K6 O7 Si2 in P21/c, monoclinic, Al at the Si position, in the growth that favours it most by r2SCAN with HSE06 band edges (remark: further charges may be stable) -> E_form (EF at midgap) 0.12 eV
Ag2 La2 O2 Se1 Te1 in P4mm, tetragonal, F at the Te position, in the growth that favours it most by r2SCAN with HSE06 band edges (remark: further charges may be stable) -> E_form (EF at midgap) 1.67 eV